Relaxed structures from a DFT study of a neutral Ga atom on Ge's site in H-covered Ge(110)

They can include metastable forms and reference structures, such as a clean host or a free molecule. Learned potentials proposed many of the starting structures, and made any amorphous part.

A slab (GaGe107H24), relaxed in r2SCAN+rVV10 with the first 24 atoms held:
132
Lattice="12.0007 0 0 0 11.3144 0 0 0 32.5" pbc="T T F"
H 0 0.889 6
H 4 0.889 6
H 8.001 0.889 6
H 2 3.354 6
H 6 3.354 6
H 10.001 3.354 6
H 0 6.546 6
H 4 6.546 6
H 8.001 6.546 6
H 2 9.011 6
H 6 9.011 6
H 10.001 9.011 6
Ge 0 0 7.257
Ge 4 0 7.257
Ge 8.001 0 7.257
Ge 2 4.243 7.257
Ge 6 4.243 7.257
Ge 10.001 4.243 7.257
Ge 0 5.657 7.257
Ge 4 5.657 7.257
Ge 8.001 5.657 7.257
Ge 2 9.9 7.257
Ge 6 9.9 7.257
Ge 10.001 9.9 7.257
Ge -0.001 1.414 9.238
Ge 4 1.414 9.238
Ge 8 1.415 9.238
Ge 2.001 2.828 9.238
Ge 6.001 2.829 9.239
Ge 10.002 2.828 9.238
Ge 0 7.072 9.238
Ge 4 7.071 9.239
Ge 8 7.071 9.238
Ge 2.002 8.486 9.238
Ge 6.001 8.486 9.238
Ge 10.002 8.486 9.238
Ge 0.002 0.002 11.234
Ge 4.003 0.003 11.234
Ge 8.002 0.003 11.234
Ge 1.999 4.24 11.235
Ge 5.999 4.24 11.235
Ge 9.999 4.241 11.233
Ge 0.002 5.66 11.234
Ge 4.002 5.659 11.236
Ge 8.002 5.66 11.234
Ge 1.999 9.898 11.233
Ge 5.999 9.898 11.233
Ge 9.999 9.898 11.234
Ge 3.998 1.411 13.236
Ge 7.998 1.412 13.235
Ge 11.999 1.411 13.235
Ge 2.003 2.832 13.238
Ge 6.003 2.833 13.239
Ge 10.004 2.832 13.235
Ge 3.998 7.067 13.24
Ge 7.998 7.068 13.236
Ge 11.999 7.068 13.236
Ge 2.004 8.489 13.236
Ge 6.003 8.489 13.235
Ge 10.004 8.489 13.236
Ge 0.005 0.005 15.239
Ge 4.005 0.005 15.24
Ge 8.004 0.005 15.239
Ge 1.998 4.238 15.243
Ge 5.997 4.238 15.244
Ge 9.998 4.24 15.238
Ge 0.005 5.661 15.24
Ge 4.005 5.663 15.248
Ge 8.004 5.662 15.24
Ge 1.998 9.896 15.238
Ge 5.997 9.896 15.238
Ge 9.998 9.897 15.239
Ge 3.997 1.412 17.243
Ge 7.995 1.411 17.243
Ge 11.999 1.411 17.242
Ge 10.006 2.832 17.242
Ge 0 7.068 17.244
Ge 7.995 7.068 17.244
Ge 2.009 8.491 17.242
Ge 6.002 8.491 17.243
Ge 10.006 8.488 17.241
Ge 2.007 2.837 17.252
Ge 6.003 2.837 17.253
Ge 3.996 7.062 17.259
Ge 0.009 0 19.242
Ge 4.006 0.009 19.248
Ge 8.004 0 19.243
Ge 9.998 4.243 19.24
Ge 0.012 5.661 19.246
Ge 8.001 5.66 19.246
Ge 2 9.893 19.247
Ge 5.994 9.893 19.248
Ge 9.997 9.894 19.244
Ge 2.009 4.242 19.256
Ge 5.986 4.243 19.258
Ge 4.007 5.688 19.288
Ge 0.009 1.424 21.227
Ge 4 1.437 21.233
Ge 7.988 1.424 21.227
Ge 10.006 2.827 21.233
Ge 0.011 7.066 21.245
Ge 7.986 7.065 21.245
Ge 2.04 8.463 21.228
Ge 5.972 8.461 21.229
Ge 10.006 8.469 21.232
Ge 2.005 2.86 21.273
Ge 6.009 2.862 21.276
Ge 3.997 6.995 21.359
Ge 10.002 4.27 23.19
Ge 0.022 5.611 23.199
Ge 7.986 5.609 23.199
Ge 2.003 9.911 23.187
Ge 5.999 9.91 23.188
Ge 10.002 9.916 23.19
Ge 0.006 11.297 23.19
Ge 4.004 11.301 23.193
Ge 8.001 11.296 23.189
Ge 2.035 4.257 23.274
Ge 5.967 4.254 23.281
Ga 4.005 5.683 23.452
H 4.001 0.88 24.447
H 8.006 0.873 24.445
H 11.994 0.874 24.445
H 1.797 3.249 24.421
H 6.228 3.241 24.419
H 10.008 3.353 24.428
H 8.037 6.539 24.428
H 11.962 6.538 24.429
H 2.002 9.026 24.445
H 6.008 9.025 24.446
H 10.006 9.027 24.447
H 3.994 6.637 24.684

A slab (GaGe107H24), relaxed in r2SCAN+rVV10 with the first 24 atoms held:
132
Lattice="12.0007 0 0 0 11.3144 0 0 0 32.5" pbc="T T F"
H 0 0.889 6
H 4 0.889 6
H 8.001 0.889 6
H 2 3.354 6
H 6 3.354 6
H 10.001 3.354 6
H 0 6.546 6
H 4 6.546 6
H 8.001 6.546 6
H 2 9.011 6
H 6 9.011 6
H 10.001 9.011 6
Ge 0 0 7.257
Ge 4 0 7.257
Ge 8.001 0 7.257
Ge 2 4.243 7.257
Ge 6 4.243 7.257
Ge 10.001 4.243 7.257
Ge 0 5.657 7.257
Ge 4 5.657 7.257
Ge 8.001 5.657 7.257
Ge 2 9.9 7.257
Ge 6 9.9 7.257
Ge 10.001 9.9 7.257
Ge -0.001 1.414 9.238
Ge 3.999 1.414 9.238
Ge 8 1.415 9.237
Ge 2.001 2.828 9.237
Ge 6.001 2.828 9.238
Ge 10.002 2.828 9.238
Ge 0 7.071 9.238
Ge 3.999 7.071 9.238
Ge 8 7.071 9.238
Ge 2.001 8.486 9.239
Ge 6.001 8.485 9.238
Ge 10.002 8.485 9.238
Ge 0.001 0.001 11.233
Ge 4.002 0.002 11.233
Ge 8.002 0.001 11.232
Ge 1.999 4.24 11.233
Ge 5.998 4.24 11.233
Ge 9.999 4.24 11.233
Ge 0.002 5.659 11.234
Ge 4.002 5.66 11.233
Ge 8.002 5.659 11.233
Ge 1.999 9.897 11.235
Ge 5.999 9.898 11.234
Ge 9.999 9.897 11.234
Ge 3.997 1.41 13.234
Ge 7.998 1.41 13.233
Ge 11.998 1.41 13.234
Ge 2.002 2.831 13.234
Ge 6.002 2.831 13.233
Ge 10.003 2.831 13.234
Ge -0.001 7.067 13.236
Ge 3.998 7.066 13.236
Ge 7.996 7.068 13.235
Ge 2.003 8.489 13.238
Ge 6.001 8.489 13.236
Ge 10.003 8.486 13.234
Ge 0.003 0 15.236
Ge 4.003 0.003 15.237
Ge 8.004 0 15.234
Ge 1.998 4.238 15.238
Ge 5.994 4.237 15.238
Ge 9.996 4.243 15.234
Ge 0.005 5.661 15.24
Ge 4.003 5.664 15.241
Ge 8 5.662 15.239
Ge 1.998 9.893 15.246
Ge 5.995 9.894 15.243
Ge 9.997 9.893 15.237
Ge 3.995 1.409 17.242
Ge 7.999 1.409 17.234
Ge 11.991 1.412 17.235
Ge 2 2.83 17.241
Ge 6.007 2.827 17.239
Ge 10.003 2.839 17.238
Ge 0.001 7.07 17.244
Ge 7.989 7.07 17.243
Ge 5.993 8.488 17.249
Ge 10.003 8.485 17.241
Ge 3.994 7.045 17.263
Ge 2.012 8.488 17.253
Ge 0.003 0.002 19.232
Ge 8.002 0 19.232
Ge 2.014 4.25 19.231
Ge 5.975 4.247 19.227
Ge 9.995 4.258 19.234
Ge 0.014 5.668 19.25
Ge 7.991 5.666 19.248
Ge 9.995 9.892 19.244
Ge 4.001 11.307 19.237
Ge 4.007 5.69 19.299
Ge 1.987 9.887 19.265
Ge 5.998 9.886 19.262
Ge 3.996 1.416 21.223
Ge 7.995 1.422 21.219
Ge 11.994 1.424 21.218
Ge 2.002 2.837 21.225
Ge 6 2.837 21.224
Ge 10.001 2.839 21.22
Ge 0.013 7.093 21.242
Ge 7.979 7.091 21.24
Ge 10.002 8.474 21.238
Ga 3.991 7.046 21.326
Ge 2.034 8.478 21.257
Ge 5.971 8.474 21.251
Ge 8.005 0.011 23.201
Ge 11.989 0.017 23.204
Ge 2.004 4.218 23.233
Ge 5.993 4.217 23.233
Ge 9.998 4.269 23.191
Ge 0.017 5.629 23.193
Ge 7.983 5.629 23.192
Ge 1.977 9.943 23.198
Ge 6.01 9.937 23.194
Ge 9.997 9.931 23.192
Ge 3.997 11.308 23.201
Ge 4.002 5.61 23.281
H 3.999 0.911 24.439
H 8.038 0.923 24.441
H 11.942 0.934 24.441
H 1.884 3.266 24.439
H 6.121 3.263 24.437
H 10.002 3.358 24.433
H 7.996 6.52 24.45
H 11.997 6.519 24.451
H 10.001 9.046 24.453
H 1.977 9.068 24.466
H 6.018 9.062 24.463
H 3.996 6.335 24.642

A slab (GaGe107H24), relaxed in r2SCAN+rVV10 with the first 24 atoms held:
132
Lattice="12.0007 0 0 0 11.3144 0 0 0 32.5" pbc="T T F"
H 0 0.889 6
H 4 0.889 6
H 8.001 0.889 6
H 2 3.354 6
H 6 3.354 6
H 10.001 3.354 6
H 0 6.546 6
H 4 6.546 6
H 8.001 6.546 6
H 2 9.011 6
H 6 9.011 6
H 10.001 9.011 6
Ge 0 0 7.257
Ge 4 0 7.257
Ge 8.001 0 7.257
Ge 2 4.243 7.257
Ge 6 4.243 7.257
Ge 10.001 4.243 7.257
Ge 0 5.657 7.257
Ge 4 5.657 7.257
Ge 8.001 5.657 7.257
Ge 2 9.9 7.257
Ge 6 9.9 7.257
Ge 10.001 9.9 7.257
Ge -0.001 1.414 9.238
Ge 4 1.414 9.238
Ge 8 1.414 9.238
Ge 2.001 2.827 9.238
Ge 6.002 2.828 9.239
Ge 10.002 2.829 9.239
Ge 0 7.072 9.238
Ge 4 7.072 9.235
Ge 7.999 7.072 9.238
Ge 2.001 8.486 9.238
Ge 6.001 8.486 9.238
Ge 10.002 8.486 9.238
Ge 0.001 0.002 11.234
Ge 4.003 0.002 11.235
Ge 8.003 0.003 11.234
Ge 2 4.239 11.233
Ge 5.998 4.24 11.235
Ge 9.999 4.243 11.233
Ge 0.004 5.659 11.234
Ge 4.002 5.66 11.228
Ge 8.001 5.66 11.234
Ge 1.998 9.898 11.234
Ge 6 9.898 11.234
Ge 9.999 9.897 11.235
Ge 3.998 1.412 13.236
Ge 7.999 1.414 13.234
Ge 11.996 1.416 13.233
Ge 2.004 2.834 13.238
Ge 6.003 2.835 13.24
Ge 10.003 2.836 13.235
Ge 0.001 7.065 13.237
Ge 3.998 7.064 13.228
Ge 7.996 7.066 13.238
Ge 2.005 8.489 13.236
Ge 6.002 8.489 13.236
Ge 10.005 8.482 13.233
Ge 4.004 0.005 15.24
Ge 8.011 0 15.232
Ge 11.999 0.003 15.231
Ge 2.006 4.239 15.244
Ge 5.989 4.239 15.247
Ge 9.998 4.241 15.24
Ge 0.009 5.658 15.243
Ge 4.005 5.681 15.243
Ge 7.999 5.658 15.243
Ge 1.992 9.903 15.237
Ge 6 9.9 15.238
Ge 9.998 9.888 15.236
Ge 3.999 1.418 17.24
Ge 7.998 1.403 17.235
Ge 11.998 1.405 17.236
Ge 10.006 2.829 17.243
Ge 0.006 7.069 17.246
Ge 7.986 7.067 17.247
Ge 2.02 8.487 17.229
Ge 5.987 8.484 17.232
Ge 10.004 8.479 17.24
Ge 1.999 2.834 17.253
Ge 6.017 2.832 17.255
Ge 3.992 7.049 17.265
Ge 4.004 0.002 19.239
Ge 2.021 4.253 19.237
Ge 5.969 4.251 19.239
Ge 9.997 4.251 19.236
Ge 0.018 5.641 19.238
Ge 7.991 5.64 19.238
Ge 2.003 9.884 19.244
Ge 5.992 9.884 19.244
Ge 9.998 9.892 19.239
Ge 0.01 11.31 19.24
Ge 8.001 11.309 19.241
Ga 4.008 5.67 19.26
Ge 4.002 1.423 21.229
Ge 8.002 1.405 21.24
Ge 11.998 1.41 21.236
Ge 1.996 2.832 21.217
Ge 6.017 2.83 21.218
Ge 10.004 2.828 21.224
Ge 0.01 7.07 21.227
Ge 3.995 7.056 21.245
Ge 7.987 7.07 21.226
Ge 10.004 8.473 21.231
Ge 2.019 8.49 21.259
Ge 5.987 8.487 21.256
Ge 2.01 4.252 23.2
Ge 5.994 4.252 23.199
Ge 10.002 4.259 23.195
Ge 0.008 5.636 23.197
Ge 7.998 5.637 23.197
Ge 4.003 5.656 23.235
Ge 1.993 9.936 23.217
Ge 6.007 9.931 23.215
Ge 10.003 9.901 23.205
Ge 4.003 11.312 23.205
Ge 8.016 11.299 23.215
Ge 11.99 11.306 23.214
H 10.003 3.36 24.447
H 4.002 0.902 24.453
H 8.038 0.888 24.463
H 11.959 0.896 24.461
H 1.988 3.352 24.451
H 6.021 3.354 24.451
H 4.001 6.471 24.543
H 8.005 6.532 24.451
H 11.998 6.53 24.452
H 2.001 9.044 24.473
H 6.001 9.04 24.472
H 10.009 9.002 24.457

A slab (GaGe107H24), relaxed in r2SCAN+rVV10 with the first 24 atoms held:
132
Lattice="12.0007 0 0 0 11.3144 0 0 0 32.5" pbc="T T F"
H 0 0.889 6
H 4 0.889 6
H 8.001 0.889 6
H 2 3.354 6
H 6 3.354 6
H 10.001 3.354 6
H 0 6.546 6
H 4 6.546 6
H 8.001 6.546 6
H 2 9.011 6
H 6 9.011 6
H 10.001 9.011 6
Ge 0 0 7.257
Ge 4 0 7.257
Ge 8.001 0 7.257
Ge 2 4.243 7.257
Ge 6 4.243 7.257
Ge 10.001 4.243 7.257
Ge 0 5.657 7.257
Ge 4 5.657 7.257
Ge 8.001 5.657 7.257
Ge 2 9.9 7.257
Ge 6 9.9 7.257
Ge 10.001 9.9 7.257
Ge 3.999 1.414 9.239
Ge 8 1.414 9.238
Ge 11.999 1.413 9.239
Ge 2.001 2.828 9.238
Ge 6.002 2.829 9.239
Ge 10.002 2.829 9.239
Ge 0.001 7.071 9.239
Ge 3.999 7.072 9.234
Ge 7.998 7.072 9.238
Ge 2.002 8.487 9.239
Ge 6.001 8.487 9.238
Ge 10.002 8.483 9.237
Ge 0.001 -0.001 11.233
Ge 4.002 0.001 11.235
Ge 2 4.241 11.234
Ge 5.996 4.241 11.234
Ge 9.997 4.247 11.232
Ge 0.004 5.662 11.236
Ge 4.002 5.664 11.226
Ge 8 5.663 11.236
Ge 1.999 9.895 11.239
Ge 5.998 9.895 11.238
Ge 9.999 9.893 11.233
Ge 8.005 11.312 11.232
Ge 3.997 1.41 13.237
Ge 8.003 1.411 13.229
Ge 11.991 1.415 13.229
Ge 1.999 2.828 13.234
Ge 6.009 2.826 13.233
Ge 10.003 2.841 13.234
Ge 3.996 7.048 13.237
Ge 0.001 7.07 13.239
Ge 7.993 7.07 13.24
Ge 2.011 8.489 13.244
Ge 5.995 8.488 13.241
Ge 10.003 8.487 13.238
Ge 0.002 0.012 15.231
Ge 8.004 0.009 15.233
Ge 2.013 4.245 15.227
Ge 5.981 4.242 15.225
Ge 9.997 4.25 15.238
Ge 0.014 5.662 15.244
Ge 7.995 5.661 15.244
Ge 6.002 9.895 15.25
Ge 9.996 9.901 15.24
Ge 4.002 11.311 15.237
Ge 4.009 5.679 15.257
Ge 1.984 9.897 15.251
Ge -0.001 1.418 17.239
Ge 3.996 1.412 17.237
Ge 7.991 1.417 17.239
Ge 2.008 2.843 17.239
Ge 5.999 2.843 17.239
Ge 10.004 2.836 17.238
Ge 0.008 7.092 17.237
Ga 3.992 7.065 17.245
Ge 7.985 7.09 17.237
Ge 2.031 8.479 17.237
Ge 5.981 8.477 17.237
Ge 10.005 8.481 17.237
Ge 0.002 0.012 19.246
Ge 8.003 0.009 19.244
Ge 9.998 4.25 19.237
Ge 0.014 5.661 19.227
Ge 4.007 5.679 19.229
Ge 7.994 5.66 19.228
Ge 1.985 9.897 19.223
Ge 6.002 9.895 19.223
Ge 9.996 9.901 19.232
Ge 4.001 11.312 19.236
Ge 2.014 4.244 19.25
Ge 5.981 4.241 19.253
Ge 3.998 1.413 21.231
Ge 8.005 1.413 21.243
Ge 11.991 1.417 21.243
Ge 1.997 2.826 21.237
Ge 6.008 2.823 21.239
Ge 10.001 2.84 21.237
Ge 3.998 7.05 21.247
Ge 0.003 7.072 21.225
Ge 7.993 7.073 21.224
Ge 2.01 8.486 21.224
Ge 5.993 8.486 21.226
Ge 10.002 8.483 21.226
Ge 2 4.256 23.211
Ge 6 4.256 23.211
Ge 9.999 4.271 23.208
Ge 0.004 5.648 23.201
Ge 4.001 5.643 23.234
Ge 7.997 5.65 23.201
Ge 1.998 9.912 23.2
Ge 6 9.912 23.201
Ge 10.001 9.903 23.205
Ge 4 11.296 23.202
Ge 8.005 11.29 23.21
Ge 11.997 11.293 23.209
H 3.998 0.877 24.457
H 8.006 0.868 24.466
H 11.993 0.87 24.467
H 1.983 3.362 24.467
H 6.022 3.363 24.467
H 10 3.374 24.461
H 0.004 6.546 24.453
H 4.001 6.507 24.51
H 7.993 6.548 24.453
H 2 9.018 24.456
H 5.999 9.018 24.456
H 10.004 9.003 24.455

A slab (GaGe107H24), relaxed in r2SCAN+rVV10 with the first 24 atoms held:
132
Lattice="12.0007 0 0 0 11.3144 0 0 0 32.5" pbc="T T F"
H 0 0.889 6
H 4 0.889 6
H 8.001 0.889 6
H 2 3.354 6
H 6 3.354 6
H 10.001 3.354 6
H 0 6.546 6
H 4 6.546 6
H 8.001 6.546 6
H 2 9.011 6
H 6 9.011 6
H 10.001 9.011 6
Ge 0 0 7.257
Ge 4 0 7.257
Ge 8.001 0 7.257
Ge 2 4.243 7.257
Ge 6 4.243 7.257
Ge 10.001 4.243 7.257
Ge 0 5.657 7.257
Ge 4 5.657 7.257
Ge 8.001 5.657 7.257
Ge 2 9.9 7.257
Ge 6 9.9 7.257
Ge 10.001 9.9 7.257
Ge 3.998 1.414 9.239
Ge 8.003 1.415 9.235
Ge 11.993 1.418 9.234
Ge 1.998 2.827 9.237
Ge 6.008 2.825 9.236
Ge 10.003 2.836 9.24
Ge 0.002 7.073 9.24
Ge 3.998 7.054 9.241
Ge 7.994 7.073 9.24
Ge 2.009 8.488 9.242
Ge 5.995 8.487 9.241
Ge 10.003 8.485 9.239
Ge 0.003 0.01 11.227
Ge 8.004 0.007 11.229
Ge 2.015 4.247 11.221
Ge 5.981 4.245 11.219
Ge 9.998 4.253 11.233
Ge 0.014 5.663 11.239
Ge 7.995 5.662 11.238
Ge 1.985 9.897 11.245
Ge 6.003 9.895 11.244
Ge 9.997 9.901 11.235
Ge 4.001 11.31 11.232
Ge 4.008 5.681 11.254
Ge 3.997 1.413 13.23
Ge 7.991 1.418 13.232
Ge 11.999 1.419 13.232
Ge 2.009 2.844 13.231
Ge 6 2.844 13.231
Ge 10.005 2.837 13.231
Ge 0.008 7.093 13.231
Ga 3.992 7.067 13.236
Ge 7.985 7.091 13.231
Ge 2.032 8.48 13.232
Ge 5.982 8.478 13.232
Ge 10.006 8.482 13.231
Ge 0.003 0.014 15.24
Ge 8.005 0.01 15.237
Ge 2.014 4.246 15.243
Ge 5.981 4.242 15.246
Ge 9.998 4.251 15.231
Ge 0.015 5.663 15.223
Ge 4.01 5.68 15.22
Ge 7.996 5.662 15.224
Ge 1.983 9.899 15.217
Ge 6.002 9.897 15.219
Ge 9.996 9.902 15.228
Ge 4.002 11.312 15.23
Ge 3.997 1.411 17.231
Ge 8.003 1.413 17.242
Ge 11.991 1.417 17.241
Ge 2 2.83 17.235
Ge 6.01 2.827 17.237
Ge 10.004 2.842 17.236
Ge 3.997 7.049 17.239
Ge 0.002 7.072 17.228
Ge 7.993 7.072 17.228
Ge 2.012 8.49 17.225
Ge 5.996 8.49 17.228
Ge 10.004 8.488 17.23
Ge 0.002 0 19.237
Ge 4.003 0.003 19.233
Ge 2 4.242 19.236
Ge 5.996 4.242 19.236
Ge 9.998 4.249 19.237
Ge 0.005 5.664 19.232
Ge 8 5.665 19.233
Ge 1.999 9.894 19.23
Ge 5.998 9.895 19.232
Ge 10 9.893 19.235
Ge 8.005 11.313 19.239
Ge 4.003 5.667 19.252
Ge 3.999 1.415 21.23
Ge 8.001 1.414 21.233
Ge 11.999 1.415 21.232
Ge 2.001 2.831 21.233
Ge 6.003 2.83 21.233
Ge 10.002 2.832 21.23
Ge 0.002 7.071 21.232
Ge 7.997 7.072 21.232
Ge 2.003 8.489 21.233
Ge 6.001 8.49 21.235
Ge 10.003 8.484 21.233
Ge 4 7.071 21.251
Ge 2 4.256 23.21
Ge 6.001 4.256 23.209
Ge 10.001 4.259 23.205
Ge 0.002 5.642 23.205
Ge 4.001 5.641 23.223
Ge 8 5.643 23.205
Ge 1.999 9.919 23.206
Ge 6.001 9.92 23.207
Ge 10.001 9.915 23.205
Ge -0.001 11.302 23.207
Ge 4.001 11.303 23.205
Ge 8.003 11.302 23.208
H 3.999 0.886 24.458
H 8.005 0.882 24.462
H 11.997 0.883 24.462
H 1.994 3.358 24.462
H 6.009 3.359 24.463
H 10.001 3.363 24.459
H -0.001 6.538 24.459
H 4.001 6.523 24.486
H 8.001 6.538 24.459
H 2.001 9.024 24.46
H 6 9.025 24.462
H 10.002 9.02 24.46

A slab (GaGe107H23), relaxed in r2SCAN+rVV10 with the first 24 atoms held:
131
Lattice="12.0007 0 0 0 11.3144 0 0 0 32.5" pbc="T T F"
H 0 0.889 6
H 4 0.889 6
H 8.001 0.889 6
H 2 3.354 6
H 6 3.354 6
H 10.001 3.354 6
H 0 6.546 6
H 4 6.546 6
H 8.001 6.546 6
H 2 9.011 6
H 6 9.011 6
H 10.001 9.011 6
Ge 0 0 7.257
Ge 4 0 7.257
Ge 8.001 0 7.257
Ge 2 4.243 7.257
Ge 6 4.243 7.257
Ge 10.001 4.243 7.257
Ge 0 5.657 7.257
Ge 4 5.657 7.257
Ge 8.001 5.657 7.257
Ge 2 9.9 7.257
Ge 6 9.9 7.257
Ge 10.001 9.9 7.257
Ge 0 1.416 9.238
Ge 4.001 1.416 9.238
Ge 8 1.416 9.238
Ge 2 2.827 9.238
Ge 6.001 2.827 9.238
Ge 10.001 2.827 9.237
Ge 0 7.073 9.238
Ge 4 7.073 9.237
Ge 8.001 7.072 9.238
Ge 2 8.484 9.237
Ge 6 8.484 9.237
Ge 10 8.484 9.237
Ge 0 0 11.23
Ge 4.001 0 11.231
Ge 8 0 11.231
Ge 2 4.242 11.233
Ge 6 4.242 11.232
Ge 10 4.243 11.231
Ge 0 5.657 11.231
Ge 4 5.656 11.23
Ge 8.001 5.657 11.231
Ge 2 9.9 11.23
Ge 6 9.9 11.23
Ge 10 9.9 11.231
Ge 0 1.414 13.229
Ge 4 1.413 13.231
Ge 8 1.414 13.229
Ge 2.001 2.828 13.232
Ge 6 2.828 13.232
Ge 10.001 2.829 13.229
Ge 0 7.072 13.23
Ge 4 7.071 13.228
Ge 8 7.072 13.229
Ge 2 8.487 13.229
Ge 6 8.487 13.229
Ge 10.001 8.486 13.229
Ge 0 0.001 15.229
Ge 4 0.001 15.231
Ge 8 0.001 15.229
Ge 2.001 4.241 15.233
Ge 5.999 4.241 15.232
Ge 10 4.245 15.227
Ge 0.001 5.657 15.228
Ge 4 5.657 15.228
Ge 7.999 5.657 15.228
Ge 2 9.9 15.228
Ge 6 9.9 15.228
Ge 10.001 9.9 15.229
Ge 4 1.415 17.232
Ge 8.001 1.417 17.227
Ge 11.999 1.418 17.227
Ge 2.002 2.832 17.237
Ge 5.998 2.831 17.237
Ge 10 2.832 17.225
Ge 0.002 7.068 17.228
Ge 4 7.071 17.226
Ge 7.999 7.068 17.227
Ge 2.001 8.487 17.227
Ge 6 8.487 17.227
Ge 10.001 8.479 17.223
Ge 4 0.006 19.233
Ge 2.003 4.246 19.24
Ge 5.997 4.246 19.239
Ge 10 4.24 19.226
Ge -0.001 5.656 19.228
Ge 4 5.67 19.239
Ge 8.001 5.656 19.228
Ge 1.998 9.905 19.221
Ge 6.002 9.904 19.221
Ge 10 9.888 19.222
Ge 8.005 11.31 19.217
Ge 11.996 11.31 19.218
Ge 4 1.426 21.228
Ge 8.008 1.401 21.214
Ge 11.993 1.4 21.215
Ge 1.986 2.826 21.235
Ge 6.015 2.826 21.234
Ge 10 2.822 21.219
Ge 0.003 7.067 21.224
Ge 7.996 7.067 21.224
Ge 1.995 8.492 21.212
Ge 6.005 8.493 21.212
Ge 10 8.477 21.221
Ge 4 7.098 21.252
Ga 4 5.381 22.95
Ge 10 4.253 23.189
Ge 8.019 5.636 23.197
Ge 11.982 5.636 23.197
Ge 2 9.916 23.188
Ge 6.001 9.917 23.187
Ge 10 9.906 23.194
Ge 4 11.301 23.193
Ge 8.004 11.295 23.194
Ge 11.997 11.294 23.196
Ge 1.937 4.216 23.266
Ge 6.063 4.217 23.266
H 8.01 0.881 24.444
H 11.99 0.88 24.447
H 10 3.358 24.443
H 8.035 6.534 24.449
H 11.967 6.532 24.45
H 2.01 9.005 24.433
H 5.992 9.005 24.431
H 9.999 9.011 24.449
H 4.001 0.876 24.452
H 1.853 3.247 24.459
H 6.147 3.247 24.459
